DFT results

1. monoclinic CoPt3CuNi3 in C2: hybrid DFT (HSE06) (remark: doubtful: it includes the strain energy of another functional's geometry) energy of mixing from CoPt3Ni4 and CoPt3Cu4 in the Imm2 structure 4.683 meV/atom